Calculated properties

r2SCAN + one-dimensional multiphonon theory with HSE06 coupling predicts that a carbon-site vacancy (V_C) in 4H-SiC [P63mc] (on the quasi-cubic site of C, net spin 0 μB at charge +2 and 1 μB at charge +1) (remark: such values missed their lab check badly, and real capture can be far faster) has a direct multiphonon-emission cross section for valence-band hole capture at 300 K, q = +1 of 1.7e-19 cm².
r²SCAN gives N on O's site in amorphous Ga2O3 (at an O site originally bonded to Ga at 1.86 Å, Ga at 1.94 Å, Ga at 2.05 Å, Ga at 2.08 Å) (remark: a learned potential made the glass; not checked against measurements, and a related check on crystals missed; a single hole may be bound too weakly; one site in one model) a charge-state transition level (0/+) under the CBM of 1.04 eV, a charge-state transition level (−/0) under the CBM of 1.24 eV, a charge-state transition level (0/+) referenced to the VBM of 1.42 eV and a charge-state transition level (−/0) referenced to the VBM of 1.22 eV.
rev-vdW-DF2 gives CH2C(CH2)NCCH2(ads) → CH2C(CH2)N(ads) + CH2C(ads) on Al-terminated theta-CuAl2(001) (remark: this method missed its lab check; the surface itself rearranges) an activation barrier relative to the adsorbed reactant of 1.11 eV.
rev-vdW-DF2 predicts that Ta(NMe2)5 adsorbed on bare Co(0001) (coverage 0.68 per nm², intact) (remark: the same calculation in r2SCAN+rVV10 missed its lab check) has an adsorption energy, defined as E(adsorbate/surface) − E(surface) − E(free adsorbate) of -1.07 eV.
optB88-vdW//r2SCAN+rVV10 gives Mo(CO)6 adsorbed on a full inhibitor layer of benzotriazole (bound by benzotriazole → C6H5N3*; 2.0 per nm²) on clean (110) surface of tungsten (1.48 nm² cell) (remark: not checked against measurements) a molecular adsorption energy, E(surface + molecule) − E(surface) − E(molecule) of -0.65 eV.
ωB97M-V//ωB97X-D3(BJ) predicts that the gas-phase dissociative ionization e⁻ + ZnEtF → ZnF + C2H5⁺ + 2 e⁻ (remark: not checked against measurements) has a thermochemical threshold at 0 K of 11.00 eV.
RPBE//r2SCAN+rVV10 predicts that the reaction 1/2 Cl2(g) → Cl(surface) on clean (100) surface of cubic TaN after uptake of 5.2 Cl atoms/nm² (0.77 nm² cell) (remark: not checked against measurements; r2SCAN+rVV10's magnetism here may be an artefact; the starting surface has a lower form) has an average reaction energy from zero to this coverage of -2.32 eV and a mean ΔE_rxn from 2.6 nm⁻² up to this coverage of -2.19 eV.
ωB97X-D3(BJ) gives gaseous Ga(OEt) (name: ethoxogallium) a Hirshfeld atomic charge of Ga of 0.28 e and a q_Hirshfeld(OEt) of -0.28 e.
harmonic transition-state theory on rev-vdW-DF2 predicts that CH2CHCO* → CHCHCO* + H* on Ru(0001) (remark: this method missed its lab check on barriers) has a 200 °C forward rate constant, log10(k/s⁻¹) of 11.9, a 300 °C forward rate constant, log10(k/s⁻¹) of 12.1, a 400 °C forward rate constant, log10(k/s⁻¹) of 12.3 and a lg(k_rev/s⁻¹) at 300 °C, site-normalised, unit coverages of 8.0.
ωB97M-V//r2SCAN+rVV10 predicts that the etch step (*Si)SiCl3 → *SiCl + SiCl2(g) (SiCl2 leaving) on Si(111) with every top Si atom bearing a single H (1.15 nm² cell) (remark: r2SCAN+rVV10 missed its lab check on barriers) has a barrier height of 1.90 eV, a reverse barrier height referenced to the adsorbed products of 0.40 eV and a largest cumulative energy rise from any state to a later one on the reaction and desorption pathway of 1.90 eV.
PBEsol on HSE06 geometries predicts that Hf on Si's site next to interstitial H in alpha-quartz SiO2 [P3221] (charge 0, spin 1/2, about C1 symmetry, nucleus: Hf with 4 O at 1.91 to 1.93 Å and 1 H at 2.34 Å, part of the defect, 2.34 Å from the atom with the most spin) (remark: this charge is never the stable one) has a Voronoi atomic spin population ρ of 0.013 electrons.
BEEF-vdW on rescaled rev-vdW-DF2 geometries predicts that a tetragonal MoSi2(112) slab with one atom of its terminating Si plane replaced by Nb (remark: the same calculation in rev-vdW-DF2 missed its lab check on pure metals) has a ΔE_sub (Nb from Nb(s), Si to Si(s)) of 1.09 eV and an energy of the impurity at this site relative to the same kind of site 4.4 Å deep (negative means more stable here) of -0.50 eV.
r2SCAN+rVV10 gives a 5-layer stack of InSe in AbbA BccB CaaC AbbA BccB stacking (sites lettered from the bottom, anions in capitals) a lattice constant set equal to that of the freestanding monolayer of 4.005 Å.
rev-vdW-DF2 gives CCF2(ads) on Ir(111) a Bader charge on the adsorbate (net) of -0.47 e, a ΔΦ (after minus before adsorption) at one adsorbate per 1.03 nm² of 0.10 eV and an upper end of the adsorbate's harmonic vibrational spectrum of 1304 cm⁻¹.
r2SCAN on r2SCAN+rVV10 geometries predicts that a C atom (bonded to 3 H and C; one of 4 alike) of intact adsorbed SiH3(NiPr2) on bare TiN (100) substrate (coverage 0.86 per nm²) has a ground-state partial charge on C from Bader analysis of 0.00 e and a CLS_max − CLS_min for C 1s over like atoms (initial state) of 0.12 eV.
r2SCAN-D4//ωB97X-D3(BJ) predicts that electron-impact cracking of Se(CF3)Cl gas to SeCl⁺ + CF3 + 2e⁻ (remark: not checked against measurements) has a thermochemical threshold at 0 K of 11.61 eV.
r2SCAN+rVV10 gives the etch step *NbBr + *Br → NbBr2(g) (the Nb is an adatom, and takes Br from the terrace) on Nb(110) with 0.8 Br/nm² on the terrace (1.23 nm² cell) (remark: not checked against measurements) a reaction energy to the adsorbed products, before desorption of 0.04 eV.
rev-vdW-DF2 predicts that a vacancy of N in free-standing monolayer ZrNCl (β) (remark: a shallow level, mostly set by the cell's size; depends on the cell's size; such values missed their lab check) has a charge-state transition level (0/+) referenced to the VBM of 1.60 eV, a charge-state transition level (0/+) under the CBM of 0.32 eV and a charge-state transition energy E(+1/0) on the absolute vacuum scale of -5.28 eV.
HSE06 gives a niobium-for-silicon substitution (Nb_Si) in β-Si3N4 (net spin 0 μB at charge +1 and 1 μB at charge 0) a charge-state transition level (0/+) referenced to the VBM of 2.55 eV and a charge-state transition level (0/+) under the CBM of 3.21 eV.
rev-vdW-DF2 gives AlH3Cl* → AlH3* + Cl* on Al/Ni-terminated NiAl(110) (remark: this method missed its lab check; no saddle was found on the path; the top lies below the separated reactants or products) an energy of the highest point on the proposed path relative to the adsorbed reactant of 0.51 eV.
ωB97M-V//ωB97X-D3(BJ) predicts that the gas-phase dissociation Nb(OMe)3⁻ → Nb(OMe)2⁻ + OCH3 (remark: not checked against measurements) has a ΔE of dissociation at 0 K of 3.59 eV.
r2SCAN+rVV10 gives layered hexagonal Al0.75Sc0.25N doped with 2.08 cat% B, held flat (stress-free, one quasi-random Al35Sc12BN48 cell) (remark: not checked against measurements) an a lattice parameter of 3.371 Å and a c of 4.282 Å.
ωB97M-V/SMD//B3LYP-D4 with no outer waters gives the aqueous half-reaction [MoOCl2(OH)(H2O)2] + H⁺ + e⁻ ⇌ [MoOCl2(H2O)3] (remark: this method missed its lab check; the method's mean absolute error on like measurements is 0.49 V) a standard redox potential (vs. SHE) of 0.09 V.
optB88-vdW//rev-vdW-DF2 predicts that Si2H6* + Cl* -> SiH3SiH2* + HCl* on Co/Si-terminated CoSi (100) (remark: the same calculation in rev-vdW-DF2 missed its lab check) has an activation barrier with respect to the separately adsorbed reactants of 0.83 eV.